Hf3Zr2C5 (I4/mmm), V(Hf) (q = 0) (site 2 of 2), 50-atom cell
functional: r²SCAN
average outward movement of the atoms coordinating the defect site: 0.133 angstrom
max. displacement of host atoms: 0.138 angstrom

Pd2In3 (P-3m1), Ni(In) (6-fold site), 1 in 18
functional: HSE06
mean density of states in a window of roughly ±0.4 eV centred on E_F: 0.302 states/eV per atom

UIr2 (Fd-3m), La(U), 1 in 8
functional: SOGGA
remark: doubtful: it includes the strain energy of another functional's geometry
substitution energy E_sub: -0.28 eV

Ti3ZnN (P63/mmc), (10-10) facet, 19.6 Å film
functional: PBEsol
electron work function: 4.34 eV

Y4CuZn2Ga (R-3m), (11-20) facet, 7.4 Å film
functional: LDA
electron work function: 3.81 eV

LiCaCoH6 (F-43m), (110) facet, 7.1 Å film
functional: HSE06
vertical distance between the film's topmost and bottommost nuclei: 6.780 angstrom
shortest nearest-neighbor distance: 1.523 angstrom

Ti3VC2 (P63/mmc)
functional: HSE06
remark: doubtful: the cells may differ in a second way, such as a distortion that only some of them made, so their differences needn't come from the stated change
mean density of states in a window of roughly ±0.4 eV centred on E_F: 0.492 states/eV per atom

Sr2Ag6In (P-3m1)
functional: OFR2
ΔH_f: -0.22 eV atom⁻¹

NbW3S4Te4 (Pm), As(S) (site 2 of 4), 1 in 8
functional: LDA
mean density of states in a window of roughly ±0.4 eV centred on E_F: 0.467 states/eV per atom

Na2Te3Mo3O16 (C2), Na(i) (q = 0), 24-atom cell
functional: HSE06
remark: doubtful: the result may have an error that comes from the set-up or the analysis
largest atomic spin magnetic moment: 0.450 μB

Cd2ZnS3 (Pmn21)
functional: HSE03
calculated E_g: 2.12 eV

In8P3As2Sb3 (Cm), V(Sb) (q = 0) (site 3 of 3), 48-atom cell, from the pure elements
functional: r²SCAN
remark: doubtful: it includes the strain energy of another functional's geometry
energy of formation: 1.80 eV

ScPd6PbGe (P-6)
functional: HSE06
V/N: 16.5 Å3/atom

YNiSiN (P4/nmm), (100) facet, 7.2 Å film
functional: PBEsol
mean density of states in a window of roughly ±0.2 eV centred on E_F: 0.564 states/eV per atom

CaMg5Cu2 (Immm), (010) facet, 8.2 Å film
functional: HSE06
calculated E_g: 0.00 eV

MgZr3Ti2 (P4/mmm)
functional: LDA
mean density of states in a window of roughly ±0.2 eV centred on E_F: 1.152 states/eV per atom

Cd3Se2Te (Fdd2), (010) facet, 19.8 Å film
functional: bond-order (force field)
specific surface energy: 0.66 J m-2

Sc2IrPt (P4/mmm), (110) facet, 4.5 Å film
functional: HISS
electron work function: 3.69 eV

MgBi2F12 (P-1), Cl(F) (site 4 of 6), 1 in 24
functional: GW (G0W0 from r2SCAN)
calculated electronic gap between occupied and empty levels: 5.090 eV

GeCr2VSe6 (R3), v(V) (q = 0), 40-atom cell
functional: PBEsol+DMFT
largest paramagnetic-state d-shell local moment at long times: 3.285 μB
maximum instantaneous local moment of a d shell: 3.506 μB

Cd3Hg3S4Te2 (P3m1), As(Te) (site 1 of 2), 1 in 6
functional: LDA
remark: doubtful: it includes the strain energy of another functional's geometry
substitution energy E_sub: 0.55 eV

LiCdInSe3 (Cm)
functional: PBEsol
isotropic aggregate V_S: 1.659 km/s
Debye temperature (elastic): 186.0 K

Ge2STe (Pmc21), Ga(Ge) (next to 1 S), 1 in 16
functional: MS0
remark: doubtful: it includes the strain energy of another functional's geometry
substitution energy E_sub: -0.03 eV

Pt3TeSe5, Bi substituting for Te in a sheet, 1 in 4
functional: r²SCAN
lattice constant a: 6.486 angstrom
thickness between the outermost atoms: 2.968 angstrom
average of the 3 shortest interatomic distances from the doping site: 2.732 angstrom
relative variation of the area per atom: -0.195 %

Au5In (P4/mmm)
functional: r²SCAN
lattice constant a: 3.606 angstrom
unit cell dimension c: 8.518 angstrom

Mn5Ga6 (Immm)
functional: PBEsol
K_0: 128 GPa

Rh5Ni (P4/mmm)
functional: HSE06
mean density of states in a window of roughly ±0.2 eV centred on E_F: 0.860 states/eV per atom

KLuO2 (P63/mmc), (11-20) surface, 6.7 Å film
functional: r2SCAN+D3(BJ)-ATM
specific surface energy: 1.29 J m-2

Mg2Sc3Pd4 (P-3m1)
functional: SevenNet-l3i5 (machine-learned potential)
minimum optical phonon frequency ω_min at the Γ point (imaginary modes negative): 28.20 1/cm

InBi (P4/nmm)
functional: HSEsol
mean density of states in a window of roughly ±0.4 eV centred on E_F: 0.282 states/eV per atom

TaW3Mo8 (Immm)
functional: PBEsol
K_0: 285 GPa

chalcopyrite CdSiSb2, (110) facet, 6.7 Å film
functional: HSE06
mean NN distance: 2.608 angstrom
vertical distance between the film's topmost and bottommost nuclei: 5.424 angstrom
shortest nearest-neighbor distance: 2.475 angstrom